Computed values

DFT-r2SCAN gives AlB₃Sb₃As in Cm, monoclinic a volumetric mass density of 5.335 g/cm^3, an average nearest-neighbour interatomic distance of 2.242 Å, a cell parameter a of 12.62 Å, a lattice constant b of 3.763 Å, a lattice parameter c of 6.645 Å and a conventional unit cell angle β of 99.78 degrees.
r²SCAN+rVV10 gives strontium zinc iodide (Sr₂ZnI₆) in C2/m, monoclinic a volumetric mass density of 5.056 g/cm^3, an average nearest-neighbour interatomic distance of 3.006 Å, a cell parameter a of 14.19 Å, a lattice constant b of 4.565 Å, a lattice parameter c of 10.18 Å and a conventional unit cell angle β of 93.64 degrees.
DFT-r2SCAN predicts that CSi₃ in Pmmn, orthorhombic has a volumetric mass density of 2.697 g/cm^3, an average nearest-neighbour interatomic distance of 1.929 Å, a cell parameter a of 3.419 Å, a lattice constant b of 7.005 Å, a lattice parameter c of 4.950 Å and a C-site bond length averaged over the 4 nearest neighbours of 1.953 Å.
DFT-r2SCAN predicts that Co4HfTaSi4 in Cmmm has a volumetric mass density of 9.219 g/cm^3, an average nearest-neighbour interatomic distance of 2.329 Å, a cell parameter a of 5.154 Å, a lattice constant b of 9.595 Å, a lattice parameter c of 5.154 Å and a Ta-site bond length averaged over the 16 nearest neighbours of 2.916 Å.
DFT-HSE06 gives sodium tantalum niobium oxide (Na₂TaNbO₆) in Imm2, orthorhombic a volumetric mass density of 5.618 g/cm^3, an average nearest-neighbour interatomic distance of 2.022 Å, a cell parameter a of 5.579 Å, a lattice constant b of 7.833 Å, a lattice parameter c of 5.625 Å and a Na-site bond length averaged over the 12 nearest neighbours of 2.800 Å.
DFT-r2SCAN predicts that Cs2SrCdBi2 in P-4m2 has a volumetric mass density of 5.572 g/cm^3, an average nearest-neighbour interatomic distance of 3.512 Å, a cell parameter a of 5.346 Å, a lattice parameter c of 9.215 Å and a Cd-site bond length averaged over the 4 nearest neighbours of 3.249 Å.
DFT-r2SCAN predicts that the Mg-Sc-Cu compound MgScCu in Cmcm, orthorhombic has a volumetric mass density of 4.044 g/cm^3, an average nearest-neighbour interatomic distance of 2.759 Å, a cell parameter a of 4.701 Å, a lattice constant b of 8.144 Å, a lattice parameter c of 5.698 Å and a Cu-site bond length averaged over the 9 nearest neighbours of 2.900 Å.
DFT-r2SCAN predicts that tungsten silicide (W₂Si) in I4/mcm, tetragonal has a volumetric mass density of 15.20 g/cm^3, an average nearest-neighbour interatomic distance of 2.514 Å, a cell parameter a of 5.945 Å, a lattice parameter c of 4.892 Å and a W-site bond length averaged over the 15 nearest neighbours of 2.911 Å.
DFT-r2SCAN predicts that cadmium zirconium nitride (CdZrN₂) in R-3m, rhombohedral has a volumetric mass density of 7.465 g/cm^3, an average nearest-neighbour interatomic distance of 2.292 Å, a cell parameter a of 3.319 Å, a lattice parameter c of 16.21 Å and a Zr-site bond length averaged over the 6 nearest neighbours of 2.235 Å.
DFT-r2SCAN gives the Hf-Ta-Sn compound Hf₂TaSn in Cmcm, orthorhombic a volumetric mass density of 13.35 g/cm^3, an average nearest-neighbour interatomic distance of 2.916 Å, a cell parameter a of 6.542 Å, a lattice constant b of 10.09 Å, a lattice parameter c of 4.952 Å and a Hf-site bond length averaged over the 12 nearest neighbours of 3.088 Å.
DFT-HSE06 predicts that In₂ZnGeN₄ in I-4, tetragonal has a volumetric mass density of 6.628 g/cm^3, an average nearest-neighbour interatomic distance of 1.964 Å, a cell parameter a of 4.744 Å, a lattice parameter c of 9.434 Å and an In-site bond length averaged over the 4 nearest neighbours of 2.148 Å.
DFT-r2SCAN gives cobalt nickel silicide (CoNi₃Si₈) in Pm-3m, cubic (uniaxially strained by -2.25% along [110]) a volumetric mass density of 5.028 g/cm^3, an average nearest-neighbour interatomic distance of 2.296 Å, a smallest first-neighbour distance of silicon of 2.286 Å, a maximum first-shell Si–neighbour separation r_max of 2.324 Å and a mean lateral strain ε_lat of 0.670 %.